When the band of the bend of OH bonded to In and Zr (the lower in wavenumber of 2 such; one mode per cell) at the reacting site before the step O-ZrCl3* + H2O → O-ZrCl2(OH)* + HCl (earlier: ZrCl4 binds at O-H and loses Cl as HCl) on a-InGaZnO4 (6.9 OH/nm²) (cell area 1.2 nm²) is calculated with r2SCAN+rVV10 (remark: such values missed their lab check in r2SCAN+rVV10; one small patch, and a learned potential made the glass; other bonds also changed, which the equation doesn't show), the harmonic vibrational frequency is 1015 cm⁻¹ and the harmonic wavenumber with deuterium substituted for hydrogen is 737 cm⁻¹.
When Y impurity in TaN (P-6m2, hexagonal) (Δμi ≤ 0 and vacancy E_f ≥ 0 as the only bounds on the rich limits, no limits from other compounds) is calculated with PBEsol on r2SCAN geometries (remark: the same calculation in r2SCAN missed its lab check), the activation energy for Ta-vacancy-mediated diffusion at equilibrium under Ta-rich conditions, referenced to the most stable site is 6.70 eV and the activation energy for Ta-vacancy-mediated diffusion at equilibrium under N-rich conditions, referenced to the most stable site is 4.03 eV.
When an O atom (neighbours In at 2.05 Å (which has 4 O), In at 2.14 Å (4 O), In at 2.24 Å (6 O), In at 2.51 Å (6 O); 1.92 Å from the defect) at an O vacancy with one H 3.8 Å away (charge -1; as H on metal; the missing O was bonded to 3 In; the metals nearest to the vacant site are In at 1.8 Å, In at 1.9 Å, In at 2.2 Å, In at 3.5 Å and In at 3.5 Å) in amorphous In2O3 is calculated with LAK on r2SCAN geometries (remark: such values missed their lab check; a learned potential made the glass; it may ionize in a larger cell; metals trap two of the electrons, and in HSE06 such forms are almost never as stable as charge +1), the ¹⁷O quadrupolar coupling constant C_Q is 3.69 MHz and the EFG asymmetry parameter η is 0.33.
When interstitial ruthenium in Ni3Si (Pm-3m, cubic) is calculated with optB86b-vdW on r2SCAN geometries (remark: not checked against measurements; it pushes an atom of Ni off its site), the solution energy of Ru relative to bulk Ru is 4.09 eV.
When the product complex of the gas-phase abstraction Ru(cod)(CO)3 + NH2 → Ru(cyclo[CH2CH2CHCHCH2CHCHCH])(CO)3 + NH3 (doublet; cod: 1,5-cyclooctadiene) is calculated with r2SCAN-D4//ωB97X-D3(BJ) (remark: not checked against measurements), the enthalpy change from the free reactants at 298 K is -106.8 kJ mol⁻¹.
We ran optB88-vdW//rev-vdW-DF2 on the reaction Ir(CH2CHCHCH2)(Cp)* + O* → Ir(CH2CHCCH2)(Cp)* + OH* on Ir(111) precovered with 7.4 O per nm² (surface cell area 1.61 nm²) (remark: the same calculation in rev-vdW-DF2 missed its lab check on clean surfaces' barriers; the barrier may be too high, as the path starts above the reactants' lowest state; a lower path, on which other bonds change too, may exist; the clean surface's cell may differ in width; the clean surface's value is doubtful) and found that its transition-state destabilisation relative to the clean surface, both energies referenced to the gas (positive = less stable) is 1.68 eV.
We ran DFT-PBEsol on the band of the Ru-F stretch of F bonded to Ru and W (mixed with the skeletal bend at W bonded to five F and three Ru; one mode per cell) at the reacting site after the step WF6 → WF5* + F* on bare ruthenium (0001) substrate (cell area 1.0 nm²) (remark: not checked against measurements; the product may have lower forms) and found that its infrared band strength per cell for out-of-plane polarisation is 3.4 km/mol.
When a Si dangling bond (backed by two Si and one Ge) with added F near the interface of SiO2 on Si0.5Ge0.5(001) strained to Si (0.8 angstroms inside the Si0.5Ge0.5 from interface 2) is calculated with DFT-r2SCAN (remark: one site in one model; the site was built around H, so may be tight; a lower structure may be missing; not checked against measurements), the ΔE(passivation) with F2 molecules as the source or sink of atoms, for εF at midgap in Si0.5Ge0.5 (negative values exothermic) is -4.81 eV and the passivation reaction energy (negative if exothermic) from HF, releasing 1/2 H2, Fermi level at mid-gap of Si0.5Ge0.5 is -1.99 eV.
When a Zn atom (with a share of the trapped electrons; neighbours O at 1.92, 1.96 and 2.11 Å; nearest metal Ga at 2.42 Å; 2.41 Å from the defect) at interstitial H (charge -1; as a hydroxyl; nearest metals Zn at 2.4 Å, Zn at 2.5 Å, Ga at 2.6 Å, Ga at 2.7 Å and Zn at 2.7 Å) in amorphous Ga-Zn-O with Ga:Zn = 1:1 is calculated with LAK ΔSCF on r2SCAN geometries (remark: not checked against measurements; a learned potential made the glass; metals trap two of the electrons; includes a lasting rearrangement of the glass; without the cell's charged background, about 0.2 eV higher per unit of positive charge), the core-electron binding energy shift ΔCEBE of Zn 2p from the Zn mean in the defect-free film is -0.43 eV.
When a Ga atom (bonded to 4 O; to 5 O without the defect; 2.52 Å from the defect) at an O vacancy (charge +2; the missing O was bonded to 1 In and 2 Ga; nearest metals Ga at 2.4 Å, In at 2.5 Å, Ga at 2.5 Å, In at 3.1 Å and Ga at 3.6 Å) in amorphous In-Ga oxide (In:Ga = 1:2) is calculated with HSE06 on r2SCAN geometries (remark: such values missed their lab check; a learned potential made the glass; includes a lasting rearrangement of the glass; the sign means little, as η is near 1), the NQCC C_Q for Ga-71 is 14.2 MHz.
We ran HSE06 on r2SCAN+rVV10 geometries on polar Pca2₁ ZrO2 with cation-site fractions of 3.12% Al and 3.12% V (zero stress, one Zr30AlVO64 SQS supercell, best unconstrained minimum-energy path found for switching 32 f.u.) (remark: not checked against measurements) and found that its ferroelectric switching barrier is 7.5 meV per formula unit.
We ran DFT-HSE06 on Si on Al's site in theta-Al2O3 (C2/m) (charge 0, spin 1/2, on the Al site with 4 O at a mean 1.77 Å, about C1 symmetry, nucleus: O with 1 Si at 1.69 Å and 2 Al at 1.88 to 1.92 Å, 1.69 Å from the atom with the most spin) (remark: this charge is never the stable one) and found that its ¹⁷O A_iso is -117 MHz, its anisotropic part b of the ¹⁷O hyperfine interaction (A∥ = a_iso + 2b) is -9.38 MHz, its e²qQ/h for ¹⁷O is 3.82 MHz, its EFG asymmetry parameter η is 0.89, its N↑ − N↓ in the atom's Voronoi cell is 0.076 electrons and its net s-electron spin within the atom's projector augmented-wave sphere is 0.012 electrons.
We ran DFT-HSE06 on a substitutional silver impurity at the gallium site in zincblende GaP (μ_tot(q = -1) = 1 μB, μ_tot(q = -2) = 0 μB) (remark: such values missed their lab check) and found that its emission FWHM at 0 K for electron capture in charge state -1 is 0.13 eV and its emission linewidth at 0 K for hole capture by the -2 charge state is 0.13 eV.
We ran PBE0-D3(BJ)/SMD//B3LYP-D4 with no outer waters on aqueous complex formation ([Ba(H2O)9]^2+ + C6H4O2^2- = [Ba(C6H4O2)(H2O)6] + 3 H2O) (ligand, in any protonation state: catecholate) (remark: the same calculation in ωB97M-V/SMD missed its lab check; the method's mean absolute error on like measurements is 10.0 log units) and found that its log stability constant (log₁₀ K) at 25 °C is 12.9.
When scandium diffusion by exchange with a vacancy in Al2Au (Fm-3m, cubic) (substituting for Al, as a complex with a vacant Al site) is calculated with DFT-r2SCAN (remark: not checked against measurements; activation energies built on it missed their lab check), the Em (3D) is 1.09 eV and the energy of the highest solute–vacancy exchange transition state above the lowest-energy solute–vacancy pair is 0.51 eV.
When the reaction Ti(CH3CH(CH3)O)* → TiO* + CH3CHCH3* on N/Ti-terminated TiN(100) is calculated with harmonic transition-state theory on optB88-vdW//rev-vdW-DF2 (remark: the same calculation in rev-vdW-DF2 missed its lab check on barriers), the log₁₀ of the forward rate constant kf (s⁻¹) at 200 °C is 5.8, the log₁₀ of the forward rate constant kf (s⁻¹) at 300 °C is 7.2, the log₁₀ of the forward rate constant kf (s⁻¹) at 400 °C is 8.2 and the base-10 logarithm of the per-site reverse rate constant in s⁻¹ at 300 °C and unit coverages is 0.4.